At the r2SCAN+rVV10 level, tetragonal AuRb₅Cl₄ in I4/mmm shows a formation energy relative to the convex hull of 33 meV/atom, a cohesive energy (E_coh) of 3.17 eV/atom, a theoretical density of 3.53 g/cm^3 and a formation energy with SOC of -1.830 eV/atom.